Simulation summary

At the vdW-DF-C09 level, Nb at the Ti position (Nb_Ti) in Ti3Si in Pm-3n, no. 223 (substituted fraction x = 1/24) shows a density of states within about 0.4 eV of the Fermi level of 1.400 states/eV per atom.

According to PET-OMAD-S+D3(BJ) (machine-learned potential), Hf2Zr2S7Se in Cm, no. 8 has a bulk modulus of 49 GPa.

At the r2SCAN+D4 level, the Ag3Cu2Al3 (11-20) surface in P3m1, no. 156 (7.1 Å thick film) (remark: doubtful: it includes the strain energy of another functional's geometry) shows a surface energy of 1.2 J/m2.

According to DFT (LDA), In3O4 in I41/amd, no. 141 has a density of states within about 0.4 eV of the Fermi level of 0.197 states/eV per atom.

According to DFT-HSE06, the SiGe (100) surface in Pmma, no. 51 (7.8 Å layer with hydrogen surface passivation) has an electron affinity of 3.2 eV.

According to r2SCAN+D3(BJ), Sr at the Ba position (Sr_Ba) (10-fold site) in Ba3VO5 in I4/mcm, no. 140 (substituted fraction x = 1/12) has a substitution energy of 0.4 eV.

According to DFT-r2SCAN, neutral interstitial Ba (Ba_i) in BaSrMg4 in F-43m, no. 216 (24-atom cell, μi = μi(pure element)) has a defect formation energy of 2.3 eV.

At the AM05 level, a neutral missing Hf atom (V_Hf) (17-fold site) in Hf3Cu6Ga5 in C2/m, no. 12 (28-atom supercell) shows a density of states within about 0.4 eV of the Fermi level of 0.458 states/eV per atom.

According to DFT-r2SCAN, Pd substituting for Ru in RuSn2 in I4/mcm (1 in 8) has a density of states within about 0.4 eV of the Fermi level of 0.536 states/eV per atom.

At the DFT-r2SCAN level, the V4Fe5Ga (110) surface in P4/mmm, no. 123 (8.0 Å thick film) (remark: doubtful) shows a work function of 4.5 eV.

At the DFT-r2SCAN level, Th4N2Bi2SO in C222 shows a density of 10.05 g/cm³, a mean distance to the nearest neighbour of 2.628 Å, a lattice constant a of 5.952 Å, a lattice constant b of 13.26 Å, a lattice constant c of 5.953 Å and a mean distance from O to its 4 nearest neighbours of 2.341 Å.

According to PBEsol+U, AmOCl in P4/nmm has a net moment of 2.0 μB/atom.

According to DFT (LDA), NbSi7N8O4 in P1, no. 1 (short dopant–dopant distance) (remark: doubtful: it includes the strain energy of another functional's geometry) has an interaction energy of the pair (negative for attraction) of -1.369 eV.

According to DFT-HSE06, the Sc2MoO6 (001) surface in P42/mnm, no. 136 (9.3 Å thick film) has a calculated smallest direct gap of 3.174 eV.

At the DFT-r2SCAN level, Al at the Ni position (Al_Ni) in Sr2NiCuSb2 in P-6m2, no. 187 (substituted fraction x = 1/4) (remark: doubtful) shows a density of states within about 0.4 eV of the Fermi level of 0.312 states/eV per atom.

At the DFT-PBEsol level, KBiSTe in R3m shows a mean electron mass of 0.16 m_e.

According to DFT-HSE06, PbO in Pnma, no. 62 has a calculated band gap of 2.5 eV. When PbO (phase not stated) is measured, the band gap is 2.8 eV.

According to DFT-PBEsol, ScAl3As4S16 in I-4, no. 82 has a highest zone-centre vibration of the computed cell of 470.7 cm⁻¹.

At the PBEsol+D3 level, ZnHg2Te3 in Cmc21, no. 36 (remark: doubtful: the gap is so narrow that the bands may be inverted) shows a hole mass (harmonic mean over directions) of 0.061 m_e.

At the MS-PBEl level, the (010) surface of GaAl3N2P2 in Cm (3.5 Å film) shows an ionization energy of 5.7 eV.

At the AM05 level, MoW2O8 in Amm2, no. 38 shows a density of states within about 0.4 eV of the Fermi level of 0.308 states/eV per atom.

According to DFT-r2SCAN, Zr4NbC4 in I4/m, no. 87 has an energy of formation of -0.9 eV/atom.

According to DFT-r2SCAN, the Ta2Ti3C5 (010) surface in Immm, no. 71 (8.7 Å thick film) has a mean distance to the nearest neighbour of 2.123 Å, a distance between the film's outermost nuclei of 6.689 Å and a shortest distance between two atoms of 2.035 Å.

At the DFT-PBEsol level, ThSiSe in I4/mmm, no. 139 (remark: doubtful) shows a density of states within about 0.4 eV of the Fermi level of 0.213 states/eV per atom.

According to WC, the Li2TaO3 (010) surface in C2/m, no. 12 (13.2 Å thick film) has an electron affinity of 3.1 eV.

At the r2SCAN+rVV10 level, Cd at the Bi position (Cd_Bi) (site 1 of 2) in Bi2InSb3Te9 in P3m1, no. 156 (substituted fraction x = 1/6) shows a substitution energy of 0.1 eV.

At the DFT-r2SCAN level, a (010) surface slab of Pt5In (about 12 Å thick, with silver in place of the outermost platinum) shows a density of states within about 0.2 eV of the Fermi level of 0.502 states/eV per atom.

According to DFT-r2SCAN, Ti5AlPb2 in I4/mcm, no. 140 has a density of states within about 0.4 eV of the Fermi level of 1.040 states/eV per atom.

According to PBEsol+DMFT, Mn2SnF6 in P-31m, no. 162 has a largest lasting moment of a d shell in the paramagnet of 4.916 μB and a largest instantaneous moment of a d shell of 4.925 μB.

At the DFT-r2SCAN level, C at the N position (C_N) (next to 1 Al, 1 In and 4 Sc) in Sc5In2AlN8 in C222, no. 21 (substituted fraction x = 1/16) shows a calculated widest gap near the Fermi level of 1.188 eV and a calculated gap between filled and empty levels of 0.000 eV.

According to PBEsol+D3, the (100) surface of In2GaAl2Sb5 in I-4m2 (6.7 Å film) (remark: doubtful: it includes the strain energy of another functional's geometry) has a surface energy of 0.7 J/m2.

At the SOGGA11-X level, MgCdZnSeS2 in C2, no. 5 (remark: doubtful: it includes the strain energy of another functional's geometry) shows an energy of mixing from MgCdZnS3 and MgCdZnSe3 in the Imm2 structure of 1.822 meV/atom.